Computed values

clean W(110) surface versus an a-SiO2 surface with 4.1 OH groups per nm², initial uptake of dichlorobis(cyclopentadienyl)hafnium after the inhibitor (dimethylamino)trimethylsilane (100 Pa; a layer with a one-molecule gap in each cell wherever it stays), gas-phase precursor at a pressure of 10 Pa
functional: transition-state theory on rev-vdW-DF2//r2SCAN+rVV10 (no better than guessing on published processes)
remark: this method missed its lab check on sticking probabilities; first steps on ideal surfaces, not a film's selectivity; one patch of a glass that a learned potential made; the reference surface relaxed to a lower form; the slab has a lower form; this approach missed its lab check on selectivity; uptake on SiO2 may be too high; uptake on W(110) may be too high
log10 of the uptake rate ratio of W(110) to SiO2 at 150 °C: 15.4